{"compound": "6-cation-layer brookite TiO2(010) slab in vacuum", "system": "indexed with a = 9.2 Å, b = 5.4 Å, c = 5.1 Å, coverage of 5 H2O per 47 Å² on each surface", "method": "r2SCAN+rVV10", "remark": "not checked against measurements", "change from the bulk in the spacing between cation layers 1 and 2 (counted from the surface, mean of both faces) [%]": 0.3, "change from the bulk in the spacing between cation layers 2 and 3 (counted from the surface, mean of both faces) [%]": 0.2, "change from the bulk in the spacing between cation layers 3 and 4 (counted from the surface, mean of both faces) [%]": 0.0}